Simulation summary

Q: What does r2SCAN+rVV10 give for Cs4SnBr6 (R-3c)?
A: The second-order elastic constant C11 is 22.5 GPa, the second-order elastic constant C12 is 9.5 GPa, the second-order elastic constant C13 is 9.8 GPa, the second-order elastic constant C33 is 28.5 GPa, the second-order elastic constant C44 is 9.8 GPa and the second-order elastic constant C14 is -0.4 GPa.

Q: What does r2SCAN+rVV10 give for hexagonal Rb5PtAs2 (P63/mmc)?
A: The second-order elastic constant C11 is 32.3 GPa, the second-order elastic constant C12 is 15.7 GPa, the second-order elastic constant C13 is 6.6 GPa, the second-order elastic constant C33 is 43.2 GPa and the second-order elastic constant C44 is 2.2 GPa.

Task: estimate the r2SCAN+U result for InCrTaO6 (P42nm).
Answer: second-order elastic constant C11 273 GPa, second-order elastic constant C12 185 GPa, second-order elastic constant C13 165 GPa, second-order elastic constant C33 409 GPa, second-order elastic constant C44 48.5 GPa and second-order elastic constant C66 208 GPa

Q: What does r²SCAN give for tetragonal Ti5RhPt2 (P-4m2)?
A: The second-order elastic constant C11 is 316 GPa, the second-order elastic constant C12 is 113 GPa, the second-order elastic constant C13 is 123 GPa, the second-order elastic constant C33 is 356 GPa, the second-order elastic constant C44 is 71.2 GPa and the second-order elastic constant C66 is 62.9 GPa.